PBE gives a (101) film of LiMgN (about 12 Å thick) an E_vac − E_CBM of 1.86 eV.
HSE06 predicts that ordered W0.5Mo0.5Se1.5Te0.5 (#156) has a calculated largest energy gap near the Fermi level of 1.116 eV and a calculated highest occupied to lowest unoccupied eigenvalue gap of 1.116 eV.
PBEsol gives the (110) surface plane of FePtGa2 (#123) (6.3 Å thick film) (remark: doubtful) a work function of 4.99 eV.
PBE gives ordered Hf0.25Zr0.75C (#221) an average DOS within approximately ±0.4 eV of the Fermi level of 0.157 states/eV per atom.
optB88-vdW predicts that an ultrathin sheet of NbSe2 (#166) (1-layer-thick film) has an energy of cleavage of 0.42 J/m2.
PBE+D3(BJ) gives a neutral Te vacancy in Mo2S2SeTe (P3m1) (24-atom cell) (remark: doubtful) a total spin magnetic moment of the cell of 0.123 Bohr magnetons and a largest atomic spin magnetic moment of 0.038 Bohr magnetons.
LDA predicts that ordered Sn0.5Ge0.5Se (#11) (remark: doubtful: it includes the strain energy of another functional's geometry) has an E_f of -0.31 eV/atom.
PBE predicts that Ta2NbC3 (#71) has a length of lattice vector a of 3.164 angstrom, a b-axis lattice constant of 4.479 angstrom, a cell parameter along the c axis of 9.502 angstrom, a volumetric mass density of 12.11 g/cc, a mean nearest-neighbor separation of 2.232 angstrom and a minimum nearest-neighbour distance of 2.229 angstrom.
LDA predicts that ordered In0.5Ga0.5Se0.5Te0.5 (#8) (remark: doubtful: the gap is so narrow that the bands may be crossed or inverted) has a calculated lowest direct bandgap of 0.269 eV.
PW91 gives the (110) surface plane of CoPt2Ni (#47) (4.3 Å thick film) a work function of 5.30 eV.
PBEsol predicts that Sn4Ge2PbSi (#6) has a volume per atom of 30.2 Å³ per atom.
PBE predicts that La_Sr in SrIn2P2 (#194) (1 of 6 replaced) has a substitutional energy of 0.22 eV.
LDA gives Ga_Sn in SnSi3CGe3 (#25) (1 of 4 replaced) an average DOS within approximately ±0.4 eV of the Fermi level of 0.151 states/eV per atom.
r²SCAN gives V_Fe (q = 0) in rhombohedral BiFeO3 (#161) (vs. pure elements, 30 atoms/cell) a ΔE_f of 5.34 eV.
PBE predicts that the (111) surface of CoCu3 (Pm-3m) (4.1 Å film) has a net magnetic moment μ of 0.44 Bohr magnetons per atom.
PBEsol predicts that Si_Sb in CuPt-ordered InAs0.5Sb0.5 (1 of 7 replaced) has a length of lattice vector a of 4.415 angstrom, a cell parameter along the c axis of 21.88 angstrom, an average distance from the dopant site to its 4 nearest neighbors of 2.566 angstrom and a lattice volume change on a per-atom basis of -2.006 %.